formula	symmetry	theory	volume [Å³/atom]
Pb$_2$CdS$_2$Se	P1, No. 1	r2SCAN	27.0